Computed values

Crystal	Symmetry	Method	Remark	Net moment [μB/atom]
ordered In0.5Ga0.5F3	Pn-3	DFT (r2SCAN)	-	0.00
Mg2GeS4	Cmcm	DFT (r2SCAN)	-	0.00
Lu6HfO11	Cmc21	PBE0	-	0.00
Na2ZnSiS4	Pc	r2SCAN+rVV10	-	0.00
Zn3P2O8	C2/c	hybrid DFT (HSE06)	-	0.00
V7Fe17Ga4Al4	I4/mmm	DFT (r2SCAN)	the magnetic order is undecided	0.06
W4Zn4Na2SiO16F6	P-1	r2SCANh	-	0.00
aluminum tin sulfide Al2SnS4	C2/c	hybrid DFT (HSE06)	-	0.00
ordered ZnTe0.5S0.5	Cm	r2SCAN+rVV10	-	0.00
cobalt tin tantalum oxide CoSnTa2O8	Immm	r2SCAN+U	-	0.00
Sc3CaO2N2	Cmmm	DFT (r2SCAN)	-	0.00
ordered Mg0.25Zn0.75	Pm-3m	DFT (r2SCAN)	-	0.00
ordered Hf0.5Zr0.5Se	P-6m2	DFT (r2SCAN)	-	0.00
CsAsO3	Cmce	DFT (r2SCAN)	-	0.00
monoclinic WY2O6	-	DFT (r2SCAN)	-	0.00
ordered Zr0.8Ti0.2O	P31m	r2SCAN+U	-	0.00
calcium palladium oxide Ca7Pd3O12	C2	DFT (r2SCAN)	-	0.00
chalcopyrite BeSiP2	-	hybrid DFT (HSE06)	-	0.00
Pr-Ru-Cd compound Pr2RuCd4	P4/nmm	DFT (r2SCAN)	4f moments left out	0.00
indium aluminum bismuth antimonide InAl2BiSb2	Imm2	r2SCAN+rVV10	-	0.00
Ru2TiGe	Fm-3m	r2SCAN+rVV10	-	0.00
tetragonal scheelite VBiO4	I4_1/a	r2SCAN+U	-	0.00
TlCuThTe3	Cmcm	r2SCAN+rVV10	-	0.00
GeSb3Se6	R3	vdW-DF3-opt2	-	0.00
SrZn2Sb2	Pnma	r2SCAN+rVV10	-	0.00
potassium gallium arsenide K7GaAs2	C2/m	DFT (r2SCAN)	-	0.00
Zr4ScC4O	R3m	DFT (r2SCAN)	-	0.00
Lu2W3O12	P-421m	r2SCANh	-	0.00
yttrium carbide Y4C5	Pbam	DFT (r2SCAN)	-	0.00
CrVO4-type InPO4	-	DFT (r2SCAN)	-	0.00
Ta3Zn2GaC	Fd-3m	DFT (r2SCAN)	-	0.00
copper mercury aluminum telluride CuHg2AlTe4	Pmn2_1	DFT (r2SCAN)	-	0.00